Computed values

Q: What does r2SCAN meta-GGA give for rhombohedral YGa3 in R-3m, No. 166?
A: The formation energy is -0.58 eV per atom.

Q: What does HSE06 hybrid DFT give for the point defect V_P^0 (site 1 of 5) in trigonal In2Al6P5As3 in P3m1, No. 156 (simulation box of 48 atoms)?
A: The computed widest gap near the Fermi level is 0.298 eV, the computed gap between filled and empty levels is 0.000 eV and the largest spin moment on one atom is 0.073 μB.

Q: What does DFT (PBEsol) give for trigonal Ir2BiO6 in P-31m, No. 162 (remark: not the ground state)?
A: The net magnetic moment is 0.22 μB per atom.

Q: What does rev-vdW-DF2 give for 3R-MoTe2?
A: The mean electron effective mass is 0.52 electron masses.

Task: estimate the DFT (PBEsol) result for hexagonal Ru3Ga in P6_3/mmc, No. 194.
Answer: volume 13.5 Å³ per atom

Task: estimate the WC result for the (001) surface of monoclinic Mg2Pd2Ga3 in C2/m, No. 12 (slab thickness = 12.4 Å) (remark: doubtful: it includes the strain energy of another functional's geometry).
Answer: surface energy 1.41 J/m²

Q: What does HSE06 hybrid DFT give for the (010) surface of monoclinic Al2O3 in P2_1/c, No. 14 (slab thickness = 12.0 Å)?
A: The ionization potential is 8.40 eV.

Task: estimate the DFT (PBEsol) result for the point defect Sn_Ti (site 2 of 4) in tetragonal ordered Zr0.5Ti0.5N in P4mm, No. 99 (25% Sn doping).
Answer: density of states within about 0.4 eV of the Fermi level 0.380 states/eV per atom

Task: estimate the HSE06 hybrid DFT result for the (11-20) surface of MgBe2P2 in P-3m1 (5.4 Å film).
Answer: ionization potential 5.45 eV

Q: What does HSE06 hybrid DFT give for Na3LiS4 in C222?
A: The mean electron effective mass is 0.61 electron masses.

Task: estimate the DFT-LDA result for the (110) surface of tetragonal Pb3Sn2S4Se in I4mm, No. 107 (slab thickness = 11.7 Å).
Answer: electron affinity 3.67 eV

Q: What does HSE06 hybrid DFT give for the point defect Al_V^0 in monoclinic V2Al3 in C2/m, No. 12 (simulation box of 30 atoms)?
A: The density of states within about 0.4 eV of the Fermi level is 0.299 states/eV per atom.

Task: estimate the r2SCAN meta-GGA result for the point defect Mn_Cu (site 2 of 2) in enargite-type Cu3PSe4 (sublattice concentration 1/12).
Answer: lattice constant a 7.688 Å, lattice constant b 6.691 Å, lattice constant c 6.466 Å, mean distance from the doped site to its 4 nearest neighbours 2.484 Å and change in volume per atom 1.912 %

Q: What does DFT (PBEsol) give for Hf6Ni2CO in C2/m?
A: The formation energy is -1.01 eV per atom.

Q: What does DFT (PBEsol) give for a neutral Sc vacancy (8-fold site) in Sc6Zn5Si in Cmmm (36-atom cell, from the pure elements)?
A: The formation energy is 2.23 eV.

Task: estimate the HSE06 hybrid DFT result for the (010) surface of In2GaP2Sb in Imm2 (18.8 Å film).
Answer: ionization potential 4.95 eV

Q: What does DFT-LDA give for the point defect Li_Si (site 2 of 3) in β′-Mg9Si5 (sublattice concentration 1/10)?
A: The density of states within about 0.4 eV of the Fermi level is 0.246 states/eV per atom.

Task: estimate the DFT (PBEsol) result for the point defect P_S (site 1 of 3) in orthorhombic Pb5SnS3Se3 in Pmm2, No. 25 (sublattice concentration 1/12) (remark: doubtful).
Answer: substitution energy 1.33 eV

Q: What does r2SCAN+rVV10 give for the (11-20) surface of trigonal PbRu2O6 in P-31m, No. 162 (slab thickness = 10.5 Å)?
A: The electron affinity is 5.49 eV.

Q: What does PET-OMat-S (machine-learned potential) give for the point defect V_Sn^0 in tetragonal SnSi5C6 in P-4m2, No. 115 (48-atom host supercell, chemical potentials taken from the elemental phases)?
A: The formation energy is 4.09 eV.

Q: What does r2SCAN meta-GGA give for the (110) surface of tetragonal Pt4PdAu in P4/mmm, No. 123 (slab thickness = 7.9 Å)?
A: The density of states within about 0.2 eV of the Fermi level is 1.545 states/eV per atom.

Q: What does MN12-SX give for the point defect Zn_Cd^0 (site 2 of 3) in triclinic Cd3Hg2ZnTe6 in P1, No. 1 (simulation box of 36 atoms)?
A: The computed widest gap near the Fermi level is 1.064 eV and the computed gap between filled and empty levels is 1.064 eV.

Q: What does r2SCAN meta-GGA give for the (100) surface of BeCN2 in I-4m2 (11.8 Å film)?
A: The electron affinity is 2.00 eV.

Task: estimate the r2SCAN meta-GGA result for the (10-10) surface of SrZn2 in P63/mmc (5.0 Å film).
Answer: work function 2.44 eV